Calculated properties

amorphous SiO2 with 4.1 OH per nm², etch step (*O)3SiF + HF(g) + iPrOH(g) → (*O)2SiF2 + *OH + CH3(CH(CH3)(OH))(g) (HF breaking the Si-O back bond, with iPrOH as the proton's relay), at the Si that starts bonded to F at 1.58, O at 1.60, O at 1.61 and O at 1.63 Å, whose 1.61 Å bond breaks, 1.45 nm² cell by transition-state theory on rev-vdW-DF2//r²SCAN+rVV10 (remark: r2SCAN+rVV10 missed its lab check on barriers; a higher saddle may lie on the way; one patch of a glass that a learned potential made; one site of one small amorphous model; the reference surface relaxed to a lower form; the surface is metastable, as it has a lower form) → log₁₀ of the surface reaction rate constant k (s⁻¹) from the adsorbed state at 25 °C -5.7, log₁₀ of the surface reaction rate constant k (s⁻¹) from the adsorbed state at 250 °C 2.0, log₁₀ of the surface reaction rate constant k (s⁻¹) from the adsorbed state at 600 °C 6.0
the product complex of the gas-phase ligand exchange MoO2Cl2 + Ga(CH3)3 → MoO2(CH3)Cl + Ga(CH3)2Cl, singlet by ωB97X-D3(BJ) → gallium–chlorine distance for the bond that the reaction forms 2.32 Å, Ga-Cl Mayer bond order (bond formed by the reaction) 0.55
a-La$_{2}$O$_{3}$/a-HfO$_{2}$ interface with a nearby oxygen vacancy, 4.1 Å into the amorphous HfO2 from interface 2, at a site bonded to 3 Hf by r²SCAN (remark: one site in one model; the same calculation in HSE06 missed its lab check) → U_eff (q = 0) 0.99 eV, U_eff (q = -1) -0.02 eV
C_Si near the nitrided SiO$_{2}$/4H-SiC(11$\bar{2}$0) heterointerface, 2.3 Å into the 4H-SiC from interface 1 by HISS (remark: one site in one model; the same calculation in HSE06 missed its lab check) → defect level (+1/0) above E$_{V}$ of 4H-SiC 0.02 eV
anatase TiO2 (I41/amd), N on O's site, net spin 1 μB at charge 0 and 0 μB at charge -1 by DD-r²SCAN (remark: one charge is never the lowest (negative U); such barriers missed their lab check, and real ones can be far lower) → classical activation energy for electron capture at charge 0, from the CC diagram 0.17 eV, E$_{b}$ (Marcus), electron capture, q = 0 0.17 eV
W(110) (clean), band of the symmetric Ru-C stretch of CH bonded to two C and Ru (mixed with the symmetric W-Ru stretch of Ru bonded to five C and four W; one mode per cell) at the reacting site after the step RuCp2 → Ru(C5H5)* + C5H5*, 1.1 nm² cell by rev-vdW-DF2 (remark: not checked against measurements; the product may have lower forms) → surface-normal component of the infrared intensity per cell 0.2 km/mol
Mo impurity in a Σ7 [$\bar{1}$11](321) symmetric tilt boundary of FCC Ir, substituting for Ir, 3.62 solute atoms per nm² by r²SCAN + Landauer transport (remark: this method missed its lab check on pure metals' clean boundaries; the solute hardly binds there; the solute's site lies off the boundary plane; may not be converged) → solute-induced increase in specific grain boundary resistance 0.181 fΩ m², specific resistance 0.936 fΩ m², electron reflection coefficient R (mean) 65.2 %, Landauer conductance divided by cross-sectional area 0.6969 ×10¹⁵ S/m²
hydroxylated α-Al$_{2}$O$_{3}$(1$\bar{1}$02) surface with 4.1 terminal and 4.1 bridging OH groups per nm², C atom (in C2H5S; bonded to 2 H, C and S) of reacted EtSH (split into C2H5S (on Al) and H (on O)), coverage 0.82 per nm² by r²SCAN+rVV10 (remark: other products may be lower) → r(C-H) 1.09 Å, C-C bond distance 1.52 Å, r(C-S) 1.84 Å, height above the topmost non-hydrogen atom of the adsorbate-free surface 1.6 Å
SrTiO$_{3}$–SrZrO$_{3}$ perovskite superlattice with (110) orientation, 3 and 1 cation planes in turn, stress-free, space group P21, pseudocubic axes a ≤ b, single domain at 0 K and fixed strain by DFT-LDA (remark: the same calculation in r2SCAN+rVV10 missed its lab check; the cell is polar, so this may be a frozen ferroelectric's response; omits the quantum motion that keeps real SrTiO3 non-polar) → finite-field dielectric constant along the stacking direction between ±1 MV/cm 81.0, out-of-plane ΔP at E = 1 MV/cm 7.08 μC/cm², energy storage density at 1 MV/cm perpendicular to the layers 3.51 J/cm³
Sc/V co-substituted HfO$_{2}$ (monoclinic, P21/c) with cation fractions of 9.38% and 9.38%, respectively, stress-free, one quasi-random Hf26Sc3V3O64 cell by r²SCAN → ⟨ε^S⟩, static relative permittivity 21.7, ε$_{min}$^S (static, smallest principal value) 16.3, intermediate principal static dielectric constant at constant strain 23.0, largest principal low-frequency dielectric constant, clamped (fixed strain) 25.8
Si, substitutional antimony next to substitutional tellurium, charge 0, spin 1/2, about C3v symmetry, nucleus: Te with 3 Si at 2.56 to 2.57 Å and 1 Sb at 3.25 Å, part of the defect, 2.56 Å from the atom with the most spin by HSE (remark: the cell is far too small for this state; the isotropic part lacks core polarization; in a test radical the isotropic part was over 25% off the all-electron value) → smallest-magnitude principal value of the ¹²⁵Te hyperfine tensor -1936 MHz, ¹²⁵Te A$_{yy}$ (principal hyperfine value intermediate in magnitude) -1936 MHz, ¹²⁵Te A$_{zz}$ (principal hyperfine value of largest magnitude) -2079 MHz
Ru(0001) (clean), band of the rock of CH3 bonded to N (mixed with the N-C stretch of CH2 bonded to N and Ru; the higher in wavenumber of 2 such; one mode per cell) at the reacting site after the step NMe2* → MeN=CH2* + H* (earlier: NMe2 is adsorbed alone), 1.0 nm² cell by rev-vdW-DF2 (remark: such values missed their lab check in r2SCAN+rVV10; the product may have lower forms) → harmonic wavenumber 1160 cm⁻¹
R3m-structured InGaZnO$_{4}$ with 7.7×10²⁰ W atoms per cubic centimeter in place of 6.25% of its Zn atoms, crystal with Ga and Zn in separate layers, periodic array of neutral dopants, at the undoped r2SCAN lattice, site symmetry 3m, no spin-orbit coupling by TASK on r²SCAN geometries (remark: the same calculation in HSE06 missed its lab check) → E$_{F}$ − E$_{V}$ 3.979 eV, optical band gap widening 1.337 eV, optical effective mass of electrons m*$_{opt}$ 0.509 m₀, bare plasma frequency ω$_{p}$ 2.04 eV
amorphous InGaZnO_x (In/Ga/Zn molar ratio 2/1/2), In atom (bonded to 6 O; 3.72 Å from the defect) at an O vacancy (charge 0; the missing O was bonded to 2 In and 1 Ga; nearest metals In at 1.5 Å, In at 2.0 Å, Ga at 2.1 Å, Ga at 3.2 Å and Zn at 3.4 Å) by HSE06 on r²SCAN geometries (remark: such values missed their lab check, which had only other elements; a learned potential made the glass) → ¹¹⁵In quadrupolar coupling constant C_Q -143 MHz
vacancy of Mo beside O on Te's site in free-standing monolayer 2H-MoTe2 by r²SCAN+rVV10 + SOC (remark: such values missed their lab check) → (2−/1−) level relative to the valence band maximum 1.25 eV, (2−/1−) level's depth below the conduction band minimum -0.21 eV, Fermi-level position of the -1/-2 charge-state transition, with the vacuum level as zero -3.70 eV
argutite (GeO$_{2}$), cobalt substitutional on germanium, charge 0, spin 1/2, about D2h symmetry, nucleus: O with 2 Ge at 1.86 to 1.91 Å and 1 Co at 1.87 Å, 1.87 Å from the atom with the most spin, mean of 4 alike by HSE → a$_{iso}$(¹⁷O) -1.14 MHz, ¹⁷O anisotropic HFCC A$_{aniso}$ (A∥ = A$_{iso}$ + 2A_aniso) 6.49 MHz, ¹⁷O NQCC 8.85 MHz, nuclear quadrupole coupling asymmetry η 0.27, Voronoi atomic spin population ρ -0.009 electrons, local p-channel spin population (PAW-sphere projection) -0.009 electrons
reaction Co(acac)2(g) + Si2H6(g) → Co(s) + 2 SiH3OC(CH3)(CHC(CH3)(O))(g), acac: acetylacetonate by ωB97M-V with measured sublimation enthalpies (remark: this method missed its lab check) → ΔH$_{rxn}$(298 K) -1.06 eV
gas-phase oxidative addition of SiH2Cl2 to RuCl2(CO)2 to form RuH(SiHCl2)Cl2(CO)2 by CCSD(T)//ωB97X-D3(BJ) (remark: the same calculation in ωB97M-V missed its lab check on transition metals' reaction enthalpies; a species has a lower, rearranged form; a species has a lower isomer) → heat of reaction ΔH at 298 K -55.0 kJ/mol
La- and Nb-codoped o-HfO$_{2}$ (Pca2₁), La at 6.25% and Nb at 6.25% of the cation sublattice, (001) film at -2% biaxial strain, one quasi-random Hf28La2Nb2O64 cell, uniform polarization reversal with oxygen crossing the cation planes, through Pbcm by HSE06 on r²SCAN+rVV10 geometries (remark: not checked against measurements) → polarisation switching barrier 150.4 meV per formula unit
amorphous Ga-Zn oxide (Ga:Zn = 2:1), Zn atom (with a share of the trapped electrons; neighbours O at 1.89, 1.98 and 2.48 Å; nearest metal Ga at 2.30 Å; 4.29 Å from the defect) at an O vacancy holding one H (charge -1; as H on metal; the missing O was bonded to 3 Ga; nearest metals Ga at 1.5 Å, Ga at 2.0 Å, Zn at 2.7 Å, Ga at 2.8 Å and Zn at 3.4 Å) by HSE06 ΔSCF on r²SCAN geometries (remark: not checked against measurements; a learned potential made the glass; metals trap two of the electrons; without the cell's charged background, about 0.2 eV higher per unit of positive charge) → Zn 2p BE shift vs. mean Zn BE of the defect-free film -0.50 eV
AlRu (Pm$\bar{3}$m, No. 221), interstitial iodine diffusion, at rest I takes a site of Al and pushes that atom out, under 1 bar of I2, as if the solution stayed dilute and no compound formed by RPBE + harmonic transition-state theory on rescaled r²SCAN geometries and vibrations (remark: not checked against measurements; the lowest interstitial has a host atom off its site, which may take a high barrier to reach; the small cell strains the interstitial, raising its energy; the small cell strains the saddle, raising its energy; reaching this path from the most stable site may cost more) → log10 permeability in atoms/(m·s) at 100 °C -114.3, log10 permeability in atoms/(m·s) at 400 °C -55.5, log10 permeability in atoms/(m·s) at 800 °C -28.2
amorphous InGaZnO4 (cooled at 3 K/ps), O atom (bonded to 2 In and 2 Ga; 2.96 Å from the defect) at an O vacancy holding one H (charge -1; as H on metal; the missing O was bonded to 1 In, 1 Ga and 1 Zn; nearest metals Zn at 1.7 Å, In at 2.0 Å, Ga at 2.6 Å, Ga at 3.4 Å and Ga at 3.6 Å) by LAK on r²SCAN geometries (remark: such values missed their lab check; a learned potential made the glass; metals trap two of the electrons, and in HSE06 such forms are almost never as stable as charge +1) → C_Q (e²qQ/h) of ¹⁷O -2.45 MHz
gas-phase dissociative electron attachment e⁻ + MgCp(iPr) → MgCp⁻ + iPr by B2GP-PLYP-D3(BJ)//ωB97X-D3(BJ) (remark: not checked against measurements) → thermochemical onset at 0 K 1.23 eV
C (Fd-3m), O on C's site next to O on C's site, charge +1, spin 1/2, about Cs symmetry, nucleus: C with 4 C at 1.53 to 1.55 Å, 2.33 Å from the atom with the most spin, mean of 2 alike by HSE → A$_{iso}$(¹³C) 43.6 MHz, b(¹³C) (where A∥ = a + 2b) 4.35 MHz, Voronoi atomic spin population ρ 0.039 electrons, net s-electron spin within the atom's projector augmented-wave sphere 0.006 electrons, local p-channel spin population (PAW-sphere projection) 0.020 electrons